* Cu6SnSi in Pmm2: RPBE density of states within about 0.4 eV of the Fermi level 0.255 states/eV per atom
* 2H-SnS2 in P-3m1, sheet, 4 layers: PBE+D3(BJ) ionization energy 6.63 eV; vs experimental value: SnS2 (P-3m1): ionisation energy = 6.44 eV (single crystal, 300 K, slight surface contamination, possible band bending, XPS)
* orthorhombic In2GaP3 in #44, (100)-oriented surface, t_film = 6.1 Å: DFT (PBEsol) electron affinity 4.76 eV
* trigonal HfSbCl in #156: PBE+D3(BJ) lattice constant a 3.257 Å, lattice constant c 7.540 Å, density 8.046 g/cm³, mean distance to the nearest neighbour 2.732 Å, mean spacing of the layers 7.540 Å
* trigonal TiGeCSi in #156: DFT (PBE) (remark: doubtful: it includes the strain energy of another functional's geometry) formation energy -0.01 eV per atom
* monoclinic SnGeBi4Te8 in #12, 2D slab, 2-layer: r2SCAN meta-GGA electron affinity 4.23 eV
* Ga4NAs3 in I-42m: DFT (PBE) calculated band gap 0.00 eV
* orthorhombic TaNbAsP in #44, (100)-oriented surface, t_film = 8.4 Å: PET-OMat-S (machine-learned potential) surface energy 2.35 J/m²
* tetragonal Sr2ZrTiO6 in #87, Ba_Sr center, site fraction 1/6: r2SCAN meta-GGA calculated widest gap near the Fermi level 3.035 eV, calculated gap between filled and empty levels 3.035 eV
* hexagonal LiHg3 in #194: r2SCAN meta-GGA lattice constant a 6.458 Å, lattice constant c 4.783 Å, density 11.70 g/cm³, mean distance to the nearest neighbour 2.996 Å, shortest distance between two atoms 2.996 Å; vs experimental value: a = 6.253, c = 4.804 Å (Ni3Sn type, hexagonal)
* Rb2AgInCl6 double perovskite in #225: DFT (PBE) highest zone-centre vibration of the computed cell 267.3 cm⁻¹
* MgCd2O3 in P3m1, (11-20) surface, 5.2 Å film: DFT (PBE) surface energy 0.80 J/m²
* monoclinic ordered MoS1.5Se0.5 in #12, 2D slab, 1-layer-thick film: rev-vdW-DF2 (remark: doubtful) ionization energy 5.76 eV
* AlInO3 in R3c: DFT-LDA density 6.364 g/cm³, mean distance to the nearest neighbour 1.917 Å, lattice constant a 5.100 Å, lattice constant c 13.19 Å, mean distance from In to its 6 nearest neighbours 2.170 Å
* β-gallium monoselenide, neutral Cu_i center, 32 atoms per supercell: PBE+D3(BJ) largest shift of a host atom 0.105 Å
* Sn3HfO8 in Pmmm: DFT (PBE) calculated band gap 1.69 eV
* rhombohedral InAlPAs in #160, (11-20)-oriented surface, t_film = 8.2 Å: DFT (PBE) surface energy 0.53 J/m²
* trigonal GeSSe in #156, 2D slab, 2-layer: RPBE+D3 cleavage energy 0.29 J/m²
* tetragonal CoPd2Ni2 in #107: EAM (force field) bulk modulus 160 GPa
* orthorhombic GaAlNAs in #17: PET-OMAD-S (machine-learned potential) elastic Debye temperature 433.4 K
* AlBN2, film with its surfaces parallel to the (11-20) planes, thickness: approx. 7 Å, indexing: ordered cell: DFT (PBEsol) ionization energy 5.01 eV
* CdH2O2 in P-3m1, sheet, 1 layer: r2SCAN meta-GGA ionization energy 4.64 eV
* Si2CGe in P-4m2, neutral Li interstitial, 32-atom cell, from the pure elements: DFT (PBEsol) formation energy 0.47 eV
* tetragonal FeCoPtNi in #99, (110)-oriented surface, t_film = 3.7 Å: DFT-LDA mean distance to the nearest neighbour 2.339 Å, distance between the film's outermost nuclei 1.909 Å, shortest distance between two atoms 2.277 Å